DFT results

Crystal & Space group & System & Theory & Remark & d(Ta–Ta) (most elongated Ta–Ta bond, shear strain γ = 17.5%) [Å] & d(Ta–Ta) (most elongated Ta–Ta bond, shear strain γ = 19.8%) [Å] & d(Ta–Ta) (most elongated Ta–Ta bond, shear strain γ = 21%) [Å] & d(Ta–Ta) (most elongated Ta–Ta bond, shear strain γ = 22.8%) [Å] & d(Ta–Ta) (most elongated Ta–Ta bond, shear strain γ = 24.5%) [Å] \\
\hline
tantalum & Im$\bar{3}$m & pure shear stress on the (123) plane in the [$\bar{1}$$\bar{1}$1] direction & r2SCAN & past the first instability in r2SCAN & 3.600 & 3.641 & 3.665 & 3.698 & 3.732 \\